Calculated properties

## Ta2CuAl (space group Pmmm), neutral interstitial oxygen atom, supercell size: 32 atoms, reference: pure elements
MACE-MPA-0 (machine-learned potential) results
formation enthalpy: -1.65 eV

## NbVN2 (space group P-6), neutral niobium-on-vanadium antisite defect (site 2 of 3), supercell size: 36 atoms, reference: pure elements
r²SCAN+D3(BJ)-ATM results
formation enthalpy: 0.06 eV

## NaLaNi4Si2 (space group P-6m2), neutral Na interstitial, 32-atom cell, from the pure elements
MACE-MPA-0 (machine-learned potential) results
formation enthalpy: -0.14 eV

## ordered ZrS1.5Se0.5 (space group P3m1), neutral selenium-on-sulfur antisite defect (site 2 of 3), supercell size: 24 atoms, reference: pure elements
LDA results
remark: doubtful: it includes the strain energy of another functional's geometry
formation enthalpy: 0.52 eV

## InS (space group P-6m2), neutral sulfur-on-indium antisite defect (site 1 of 2), 32-atom supercell, In-rich conditions
PBE+D3(BJ) results
formation enthalpy: 3.72 eV

## Li4Ag2InBi (space group R3m), neutral bismuth-on-lithium antisite defect (site 4 of 4), supercell size: 32 atoms, reference: pure elements
revPBE+D3(BJ) results
remark: doubtful: it includes the strain energy of another functional's geometry
formation enthalpy: 1.05 eV

## calcite-type MnCO3, neutral vacancy on the carbon sublattice, supercell size: 40 atoms, reference: pure elements
r2SCAN results
remark: doubtful
formation enthalpy: 5.22 eV

## AlGaO3 (space group R3c), neutral Al-on-Ga antisite, 40-atom cell, from the pure elements
PW91 results
remark: doubtful: it includes the strain energy of another functional's geometry
formation enthalpy: -3.22 eV